Within HSE06+D3, monoclinic C₂H₆Hg (space group P2₁/c, #14) (at 1 GPa) is found to have a calculated smallest direct gap of 5.362 eV.